Computed values

orthorhombic (Pca2_1) ZrO$_2$(001) ferroelectric capacitor with Mo(110) electrodes at zero bias, 8 cation planes thick, bcc Mo strained to fit the film, abrupt single-domain model, polarization counted from cubic fluorite, with 1/2 F added for each outermost cation at its top interface, polarized away from the top interface by PBEsol with a finer k-mesh on r2SCAN+rVV10 geometries (remark: not checked against measurements; includes any change in the interface's reconstruction) -> energy change from the stoichiometric interface (relative to F2 at 0 K, uncorrected) -3.75 eV per F added